Computed values

With PBEsol, we obtain for a single copper adatom on Mo(110) whose surface layer is a quarter Mn (remark: the added element's arrangement is assumed) a closest Mo separation at the diffusion saddle point (lowest-barrier hop) of 2.46 Å, a height h at the TS of the most favorable hop, above the top atom of the clean surface of 2.01 Å, a q_Bader(TS), lowest-barrier hop of -0.22 e and an absolute value of the Hirshfeld-projected spin moment on the adatom, easiest-hop TS of 0.01 μ_B.